gaseous LaCl3(thf)⁺, doublet, cation of: trichloro(tetrahydrofuran)lanthanum by ωB97X-D3(BJ) → ZPE 3.332 eV
gaseous Nb(tBu)F4⁺, doublet, cation of: (tert-butyl)tetrafluoroniobium by ωB97X-D3(BJ) (remark: the ion is at best metastable) → ZPE 3.525 eV
gaseous Ti(OMe)3(OSiMe3)⁻, doublet, anion of: trimethoxo(trimethylsiloxo)titanium by ωB97X-D3(BJ) → ZPE 6.483 eV
gaseous MgH(NiPr2)⁺, doublet, cation of: (diisopropylamido)hydridomagnesium by ωB97X-D3(BJ) → ZPE 5.427 eV
gaseous SbMe2(OiPr)⁻, doublet, anion of: isopropoxodimethylantimony by ωB97X-D3(BJ) (remark: the ion is at best metastable) → ZPE 4.581 eV
gaseous TiCl4(thf), name: tetrachloro(tetrahydrofuran)titanium by ωB97X-D3(BJ) → ZPE 3.440 eV
gaseous Te(NH2)(NEt2)⁻, doublet, anion of: amido(diethylamido)tellurium by ωB97X-D3(BJ) → ZPE 4.398 eV
gaseous Y(NHMe)3⁺, doublet, cation of: tris(methylamido)yttrium by ωB97X-D3(BJ) → ZPE 4.309 eV
gaseous Sc(iPr)Cl2, name: dichloro(isopropyl)scandium by ωB97X-D3(BJ) → ZPE 2.567 eV
gaseous TeCl(NHtBu), name: (tert-butylamido)chlorotellurium by ωB97X-D3(BJ) → ZPE 3.820 eV
gaseous CoFCl(tmeda)⁻, triplet, in loosely held pieces, anion of: chlorofluoro(tetramethylethylenediamine)cobalt by ωB97X-D3(BJ) → ZPE 6.187 eV
gaseous Co(EtCp)F, name: (ethylcyclopentadienyl)fluorocobalt by ωB97X-D3(BJ) → ZPE 3.888 eV
gaseous W(CO)5(py), name: pentacarbonyl(pyridine)tungsten by ωB97X-D3(BJ) → ZPE 3.631 eV
gaseous TiH(vinyl)3⁺, doublet, rearranged, cation of: hydridotrivinyltitanium by ωB97X-D3(BJ) → ZPE 3.707 eV